{"formula": "Pt2NiCu3", "sg": "I41/amd", "case": "(001) surface, 11.0 Å film", "xc": "optPBE-vdW", "remark": "doubtful: it includes the strain energy of another functional's geometry", "γ_surf [J m⁻²]": 1.71}
{"formula": "In4Ga2As3Sb3", "sg": "Pm", "case": "neutral Sb vacancy (next to 2 Ga and 2 In), 24-atom cell, from the pure elements", "xc": "DFT-PBEsol", "formation energy E_f [eV]": 1.92}
{"formula": "monoclinic francium yttrium lutetium sulfide (Fr3YLu2S6)", "sg": "C2/m", "xc": "DFT (r2SCAN)", "volume [Å³/atom]": 29.1}
{"formula": "trigonal zinc bismuth oxide (ZnBi2O6)", "sg": "P-31m", "case": "(10-11) slab, 9.7 Å film", "xc": "DFT (r2SCAN)", "E_vac − E_CBM [eV]": 7.14}
{"formula": "orthorhombic Ca2S4Si", "sg": "Fddd", "xc": "hybrid DFT (HSE06)", "a-axis length [Å]": 7.460, "lattice parameter b [Å]": 12.05, "c-axis lattice parameter [Å]": 15.11, "theoretical density [g/cm^3]": 2.312, "average nearest-neighbor distance [Å]": 2.324, "minimum atomic pair distance r_min [Å]": 2.126}
{"formula": "trigonal HfS4Se2Zr2", "sg": "P-3m1", "case": "neutral antisite Zr on the Hf sublattice, 63-atom cell", "xc": "r2SCAN+D3(BJ)", "mean radial shift ⟨Δr⟩ of the defect's first neighbours (negative if inward) [Å]": 0.020, "maximum change in position of a host atom [Å]": 0.021}
{"formula": "cubic potassium tungsten sulfide (K3WS4)", "sg": "I-43m", "case": "neutral antisite S on the W sublattice, 32-atom cell, from the pure elements", "xc": "hybrid DFT (HSE06)", "remark": "doubtful: it includes the strain energy of another functional's geometry", "formation energy E_f [eV]": 2.89}
{"formula": "orthorhombic Ni3Al2 intermetallic", "sg": "Fdd2", "case": "(100) slab, 6.3 Å film", "xc": "SOGGA", "remark": "doubtful: it includes the strain energy of another functional's geometry", "γ_surf [J m⁻²]": 2.25}
{"formula": "tetragonal Pt5Pd intermetallic", "sg": "P4/mmm", "case": "(110) slab, 7.8 Å film", "xc": "hybrid DFT (HSE06)", "calculated band gap [eV]": 0.00}
{"formula": "SrFeO6I", "sg": "P312", "case": "(11-20) surface, 10.4 Å film", "xc": "BLYP", "remark": "not the ground state", "maximum spin magnetic moment on a single atom [Bohr magnetons]": 2.989}
{"formula": "tantalum nickel telluride (TaNi2Te3)", "case": "Pd incorporated on the Ni sublattice (9-fold site) in a sheet, 1 in 12", "xc": "WC", "average DOS within approximately ±0.4 eV of the Fermi level [states/eV per atom]": 0.603}
{"formula": "orthorhombic AsCd2CsRbSb", "sg": "Imm2", "xc": "vdW-DF-cx", "remark": "doubtful: it includes the strain energy of another functional's geometry", "mixing energy relative to CsRbCd2Sb2 and CsRbCd2As2 in the P4mm structure [meV/atom]": 10.57}
{"formula": "PtB", "sg": "P-3m1", "case": "(11-20) surface, 6.1 Å film", "xc": "HISS+SOC", "remark": "doubtful: it includes the strain energy of another functional's geometry", "γ_surf [J m⁻²]": 2.01}
{"formula": "monoclinic zirconium titanium nitride (Zr5TiN6)", "sg": "C2/m", "case": "neutral antisite Ti on the Zr sublattice (site 3 of 3), 36-atom cell, from the pure elements", "xc": "hybrid DFT (HSE06)", "remark": "doubtful: it includes the strain energy of another functional's geometry", "formation energy E_f [eV]": 0.47}
{"formula": "orthorhombic Ca3Zn intermetallic", "sg": "Pnma", "case": "(100) slab, 3.9 Å film", "xc": "DFT (LDA)", "electron work function [eV]": 1.52}
{"formula": "cubic calcium platinum germanide (CaPtGe)", "sg": "P213", "xc": "BEEF-vdW", "formation energy from the elements [eV atom⁻¹]": -0.82}